Crystal, Space group, System, Functional, Remark, Result
"t-ZrO2 (101) slab in vacuum (P42/nmc, 6 cation layers)", -, "indexed on a 3.6 × 3.6 × 5.2 Å cell, with 2 H2O taken up on each face, doped with 2 Y for Zr and 1 O vacancy per 45 Å² cell, dopants in the outermost cation layer", r²SCAN+rVV10, not checked against measurements, solution energy with chemical potentials set by bixbyite-type Y2O3 and m-ZrO2 -0.667 eV per Y
the aqueous cleavage of the Zr-O bond of ZrF3-OSi(OH)3 (a cluster model of a silicate of Zr) by HF with H3O⁺, -, "3 further explicit waters, etchant at 1 mol/L, its parts already together, a path on which the metal first binds the new group", PBE0-D3(BJ)/SMD//B3LYP-D4, "this method missed its lab check; the metal has fewer neighbors than in many solids, so may react far more easily than its film; the metal may hold too few waters; ωB97M-V's barriers on metals are below measured ones; forms with a further bridge, which can be much lower, were left out", Δ‡G at 25 °C (greatest increase from the reactants or any preceding local minimum) 37.4 kJ mol⁻¹; base-10 logarithm of the per-bond Eyring rate in s⁻¹ at 25 °C and a pre-associated etchant concentration of 1 mol L⁻¹ 6.2
decomposition of surface-bound HCOOH to surface-bound CHOH and O on Rh(211) with 2.8 coadsorbed CH2CHCH2 per nm², -, A = 1.07 nm², optB88-vdW//rev-vdW-DF2, "the same calculation in rev-vdW-DF2 missed its lab check on clean surfaces' barriers; the layer rearranges into a higher form than its reference, and a lower one may exist; the barrier may be too high, as the path starts above the reactants' lowest state", reverse activation barrier from the separately adsorbed products 0.93 eV
γ-InSe (R3m) with Zn on 3.12% of the In sites (5.3×10²⁰ cm⁻³), -, "bulk layered crystal, periodic array of neutral dopants, site beside 3 Se and 1 In (in its layer's lower half, along z), at the undoped r2SCAN+rVV10 lattice, site symmetry 3m, no spin-orbit coupling", r²SCAN on r²SCAN+rVV10 geometries, "the same calculation in HSE06 missed its lab check; another form is close in energy, and other methods may prefer it", energy upshift ΔE of the fundamental absorption edge 0.542 eV; free-hole optical mass m_opt 0.561 m_0; unscreened plasma energy ħω_p 1.14 eV
Si, -, "tellurium-vacancy complex (Te(Si)–V(Si)), charge 0, spin 1, about C3v symmetry, nucleus: Te with 3 Si at 2.60 Å, part of the defect, 3.53 Å from the atom with the most spin", DFT-HSE06, the ground state is unsure; the isotropic part lacks core polarization; in a test radical the isotropic part was over 25% off the all-electron value, A_iso(¹²⁵Te) 113 MHz; anisotropic ¹²⁵Te hyperfine constant b (A∥ = a + 2b) -4.60 MHz
"t-Hf0.5Zr0.5O2 (101) slab in vacuum (P42/nmc, 6 cation layers)", -, "indexed with a 3.6 × 3.6 × 5.2 Å unit cell, Hf and Zr alternating plane by plane, unpassivated faces, 1 Ba at Hf sites plus 1 vacant O site per 45 Å² cell, dopants in the next-to-outermost cation layer", r²SCAN+rVV10, not checked against measurements; the doped film is only metastable, ⟨ECoN⟩ of Ba 7.9; average bond length around barium 2.576 Å; average q_Bader(Ba) 1.54 e; shortest Ba–V_O distance 4.08 Å; average change in bond vectors far from the dopants 0.06 Å
4H-SiC, -, "cobalt on the silicon site (Co(Si)), 4H, Si(h) site, charge state -2, 3 unpaired electrons", PBEsol (partly with r²SCAN force constants) + T-matrix, "not checked against measurements; the defect's scattering is probably a little low; a charged defect's resonance can depend on the cell's size; leaves out scattering by the defect's spin or reorientation; from a small supercell, whose images affect the defect strongly", "first (lowest) phonon-scattering resonance frequency, from phase shifts, whether sharp or broad 5.7 THz"
amorphous In-Zn oxide (In:Zn = 5:1), -, "In atom (bonded to 5 O at 2.07 to 2.23 Å), defect-free, quenched sample 5", DFT-r2SCAN, "such values missed their lab check, which had only other elements; a learned potential made the glass", ¹¹⁵In quadrupolar coupling constant C_Q -149 MHz; EFG asymmetry parameter η 0.76
Cu, "Fm-3m, cubic", "Ir_Cu + N_i defect complex, supercell size: 108 sites", RPBE on rescaled r²SCAN geometries, not checked against measurements; may not be converged with the k-mesh, binding energy Eb in the most energetically favorable arrangement identified (positive values indicate attraction) 0.054 eV
GaN, -, "beryllium-manganese pair (Be(Ga)–Mn(Ga)), charge -1, spin 2, about Cs symmetry, nucleus: Mn with 4 N at 1.92 to 2.04 Å, part of the defect and with the most spin", DFT-HSE06, -, N↑ − N↓ in the atom's Voronoi cell 3.852 electrons; s-orbital spin population in the atom's PAW sphere 0.026 electrons; p-orbital spin population in the atom's PAW sphere 0.044 electrons; Nd↑ − Nd↓ in the atom's PAW sphere 3.689 electrons
unsupported (110) nanosheet comprising 8 cationic layers of orthorhombic Pca21-Hf0.5Zr0.5O2, -, "alternating hafnium and zirconium planes, polar along c, oxygen atoms added in peroxide form, 1 for every 37 Å² of each face", r²SCAN+rVV10, not checked against measurements, "CN_eff (cation layer 1 from the surface, two-face average) 5.9; CN_eff (cation layer 2 from the surface, two-face average) 6.3; CN_eff (cation layer 3 from the surface, two-face average) 6.8; CN_eff (cation layer 4 from the surface, two-face average) 6.8"
amorphous Ta2O5 with a surface OH concentration of 4.7 × 10¹⁴ cm⁻², -, "etch step *Ta + *OH + HF(g) → *Ta-F + H2O(g) (HF turning OH into H2O), site Ta initially bonded to O at 1.90, 1.90, 1.90, 2.04, 2.09 and 2.10 Å, 1.27 nm² cell", RPBE//r²SCAN+rVV10, "not checked against measurements; a better way to the gas may need less; a higher saddle may lie on the way; one patch of a glass that a learned potential made; other bonds change too; the saddle covers only a later part of the step; the surface is metastable, as it has a lower form", "overall Ea (max. rise from any state to a later one, incl. desorption) 1.06 eV"
Ir at the Σ9 (114)[1-10] symmetric tilt grain boundary in bcc Mo, -, one solute atom per 0.84 nm², RPBE, only its sign in r2SCAN was checked against measurements, "Δ(2γ_int) per solute atom in the Rice-Wang model, solute at its most stable site on either fracture surface (negative = embrittling) 0.18 eV"
amorphous In-Ga oxide (In:Ga = 1:5), -, "O atom (bonded to 1 In and 2 Ga; 3.66 Å from the defect) at interstitial H (charge +1; as a hydroxyl; nearest metals Ga at 2.3 Å, Ga at 2.6 Å, Ga at 2.8 Å, Ga at 2.8 Å and Ga at 2.8 Å)", DFT-r2SCAN, "not checked against measurements; a learned potential made the glass; without the cell's charged background, about 0.2 eV higher per unit of positive charge; with the core hole its sign may differ", "O 1s binding energy shift in the initial-state approximation, relative to the O mean in the pristine film 0.55 eV; initial-state contribution to the O 1s binding energy shift, referenced to the same atom with no defect present 0.39 eV"
"initially bare Ru(10-10), after adsorbing 2.2 Cl per nm²", -, "reaction Cl(g) → Cl(surface), 0.92 nm² cell", rev-vdW-DF2//r²SCAN+rVV10, r2SCAN+rVV10 missed its lab check; its electronic state is in doubt; r2SCAN+rVV10's magnetism here may be an artefact, mean energy of reaction for building up this coverage from zero -4.04 eV
amorphous Ga-Zn mixed oxide with a molar Ga-to-Zn ratio of 2:1, -, "O atom (bonded to 3 Ga; 3.33 Å from the defect) at interstitial H (charge +1; as a hydroxyl; nearest metals Zn at 2.3 Å, Ga at 2.4 Å, Zn at 2.8 Å, Ga at 3.0 Å and Ga at 3.1 Å)", DFT-r2SCAN, "not checked against measurements; a learned potential made the glass; without the cell's charged background, about 0.2 eV higher per unit of positive charge; with the core hole its sign may differ", "O 1s binding energy shift in the initial-state approximation, relative to the O mean in the pristine film 0.11 eV; initial-state contribution to the O 1s binding energy shift, referenced to the same atom with no defect present 0.01 eV"
"hydroxylated m-ZrO2(-111) with 2.3 terminal OH, 2.3 bridging OH and 2.3 H2O per nm²", -, "Si atom (in SiH3; bonded to 3 H, and to O of the surface) of the adsorbed product of the step O-H* + SiH3(NiPr2) → O-SiH3* + HNiPr2, areal coverage of 0.75 per square nanometer", r²SCAN on r²SCAN+rVV10 geometries, the product may have lower forms, "ground-state QTAIM charge of Si 2.79 e; Bader charge on core-ionised Si, counting the hole's positive charge 2.22 e; Bader electrons gained by the adsorbate upon core-hole creation (overestimates the charge transfer) 0.35"
tetragonal polymorph of HfO2 (P42/nmc) with 3.12% of its cation sites taken by Sr and 6.25% by Ta, -, "σ = 0, single SQS configuration, Hf29Ta2SrO64", DFT-PBEsol, "not checked against measurements; the tetragonal cell is distorted, and is tetragonal only on average", smallest pseudocubic lattice constant 5.083 Å; intermediate-length cell edge in the pseudocubic setting 5.086 Å; longest pseudocubic lattice parameter 5.137 Å
corundum (Al2O3), -, "calcium-hafnium pair (Ca(Al)–Hf(Al)), charge +2, spin 1, about C1 symmetry, nucleus: O with 4 Al at 1.88 to 2.16 Å and 1 O at 2.13 Å, 7.15 Å from the atom with the most spin", DD-PBE0 on HSE06 geometries, -, ¹⁷O isotropic hyperfine coupling constant -32.6 MHz; ¹⁷O anisotropic HFCC A_aniso (A∥ = A_iso + 2A_aniso) -40.7 MHz; ¹⁷O NQCC -8.52 MHz; N↑ − N↓ in the atom's Voronoi cell 0.491 electrons
neutral aqueous hydrolysis of In(OH)2(H2O)–AsH2 (a cluster mimicking InAs) at the In–As bond, -, "hydrolysis in pure H₂O, 4 explicit waters in addition to the reactants", LC-ωPBE-D3(BJ)/SMD//B3LYP-D4, "this method missed its lab check; in ωB97M-V/SMD it lies below a neighboring minimum, so is no barrier from that side; includes the metal's uptake of water; the metal may hold too few waters", ΔG(isolated reactants → transition state 2) for cleavage of the In–As bond at 25 °C 34.6 kJ mol⁻¹
atomic Ni adsorbed on Al/Ni-terminated NiAl(110) precovered with 4.3 Al(CH3) per nm², -, 0.94 nm² cell, rev-vdW-DF2, -, net Bader charge of the adsorbate -2.47 e; ΔΦ (after minus before adsorption) 0.31 eV; top harmonic vibrational frequency of the adsorbed species 214 cm⁻¹
amorphous SiO2 with 4.1 F per nm², -, "ligand transfer F* + Al(C2H5)3 → C2H5* + AlF(C2H5)2, which hands C2H5 to a top Si atom (originally bonded to 3 O and 1 F), 1.45 nm² cell", transition-state theory on ωB97M-V//r²SCAN+rVV10 with a CCSD(T) cluster correction, "r2SCAN+rVV10 missed its lab check on barriers; a higher saddle may lie on the way; one patch of a glass that a learned potential made; the surface is metastable, as it has a lower form", log10 of the first-order rate constant in s⁻¹ for reaction of the adsorbed reactant at 150 °C -1.0; log10 of the first-order rate constant in s⁻¹ for reaction of the adsorbed reactant at 250 °C 1.5; log10 of the first-order rate constant in s⁻¹ for reaction of the adsorbed reactant at 350 °C 3.2
clean (111) surface of nickel, -, "Si atom (in SiH3; bonded to 3 H, and to 3 Ni of the surface) of the adsorbed product of the step SiH4 → SiH3* + H*, areal coverage of 1.20 per square nanometer", RPBE ΔSCF on r²SCAN+rVV10 geometries, "its lab check passed, but had no case like this; the product may have lower forms", BE(Si 2p3/2) relative to the Fermi edge with single-line experimental calibration 99.77 eV
VSi2, "P6_222, hexagonal", "bromine interstitial defect (Br(i)), Br kicks out one Si and occupies its site, Br2 partial pressure of 1 bar, neglecting compound formation", RPBE on rescaled r²SCAN geometries, "not checked against measurements; the lowest interstitial has a host atom off its site, which may take a high barrier to reach; in the undisturbed crystal it would dissolve less, bind to vacancies much more strongly and perhaps move faster", common logarithm of the equilibrium Br-to-host atom ratio in solid solution at 100 °C -111.9; common logarithm of the equilibrium Br-to-host atom ratio in solid solution at 400 °C -64.1; common logarithm of the equilibrium Br-to-host atom ratio in solid solution at 800 °C -41.9
GaSb, -, "chlorine on the antimony site (Cl(Sb)), 1×10²⁰ cm⁻³ of defects in the +2 charge state, neglecting phonon-carrier scattering", r²SCAN + T-matrix and Boltzmann transport, "this method missed its lab check on dopants that give free carriers; the defect's scattering is probably a little low; rough, as an atom is too loosely held to be harmonic", average phonon-defect scattering rate at 0.5 THz 2.3 ns⁻¹; average phonon-defect scattering rate at 1 THz 140 ns⁻¹; average phonon-defect scattering rate at 1.5 THz 60 ns⁻¹; average phonon-defect scattering rate at 2 THz 81 ns⁻¹; average phonon-defect scattering rate at 3 THz 97 ns⁻¹
GaAs, -, "tantalum interstitial defect (Ta(i)), 1 × 10^20 defects per cm^3, each with charge +2 and 3 unpaired electrons, no phonon scattering by free carriers", r²SCAN + T-matrix and Boltzmann transport, this method missed its lab check on dopants that give free carriers; the defect's scattering is probably a little low; leaves out scattering by the defect's spin or reorientation, kL (T = 200 K) 28.0 W/(m·K); kL (T = 400 K) 17.0 W/(m·K); kL (T = 600 K) 12.4 W/(m·K)
CCHCHC_ads on platinum (111), -, -, rev-vdW-DF2, -, net Bader charge of the adsorbate -0.35 e; ΔΦ_ads at an area of 1.29 nm² per adsorbate -0.59 eV; top harmonic vibrational frequency of the adsorbed species 3082 cm⁻¹
O3 adsorbed on bare β-Si3N4(10-10), -, "coverage 0.76 per nm², intact", HSE06-D3//r²SCAN+rVV10, not checked against measurements; a bond of the surface opens, ΔE_ads (negative means binding) -6.50 eV
reaction Ni(dmap)2* → Ni(CH3N(CH3)CHCH(CH3)O)(dmap)* + H* on Ni/Si-terminated NiSi(111) precovered with 2.6 N(CH3)2 per nm², -, "1.54 nm² cell, dmap: 1-dimethylamino-2-propoxide", harmonic transition-state theory on r²SCAN+rVV10//rev-vdW-DF2, "the same calculation in rev-vdW-DF2 missed its lab check on clean surfaces' barriers; the layer rearranges into a higher form than its reference, and a lower one may exist; may be too fast, as any rise to the separated fragments isn't counted", log10 kf(200 °C) in s⁻¹ -8.3; log10 kf(300 °C) in s⁻¹ -4.6; log10 kf(400 °C) in s⁻¹ -1.9
atomic B on B-precovered Ir(111) (21.3 B/nm²), -, A = 1.03 nm², r²SCAN+rVV10//rev-vdW-DF2, the same calculation in rev-vdW-DF2 missed its lab check on clean surfaces; the search may have missed a lower arrangement of the layer, E_form using BH3 gas and H2 gas as references -1.08 eV; adsorption energy difference from the bare surface (positive if weaker) 0.56 eV
Ru on the Mo site at the coincidence interface between tetragonal MoSi2(110) and Ti-terminated TiN(111), -, "areal solute density 1/0.71 nm⁻², commensurate 4:9 surface cells, θ = 0.1°, ε(TiN) = 0.9%, 0.6%", DFT-r2SCAN, "not checked against measurements; an idealized interface, with no sites tried inside the TiN; the conductor would break within itself first", "fracture-surface segregation energy of a substitutional solute relative to bulk MoSi2, solute on the MoSi2 side (negative if bound) -1.66 eV"
amorphous indium gallium zinc oxide with an atomic ratio of In:Ga:Zn = 2:1:2, -, "O atom (bonded to 1 Ga and 3 Zn; 2.88 Å from the defect) at an O vacancy with one H 3.2 Å away (charge -1; as H on metal; the missing O was bonded to 1 In, 1 Ga and 2 Zn; the metals nearest to the vacant site are Ga at 1.5 Å, In at 1.9 Å, Zn at 2.2 Å, In at 3.0 Å and In at 3.6 Å)", LAK on r²SCAN geometries, "such values missed their lab check; a learned potential made the glass; metals trap two of the electrons, and in HSE06 such forms are almost never as stable as charge +1", ¹⁷O QCC (C_Q) -2.61 MHz